We ran r2SCAN meta-GGA on BeCoP (Pnma, #62) and found that its incompressibility is 162 GPa.